Within PBE0-D3(BJ), gaseous In(dmae)3 (dmae: 2-dimethylaminoethoxo) is found to have a shortest centre–ligand In–O bond length of 2.046 Å, a max. In-O bond length (central atom to ligand) of 2.077 Å, a shortest centre–ligand In–N bond length of 2.443 Å, a max. In-N bond length (central atom to ligand) of 2.612 Å, an IAO atomic charge at the In centre of 1.15 e and an atoms-in-molecules (AIM) charge of the central In atom of 1.88 e.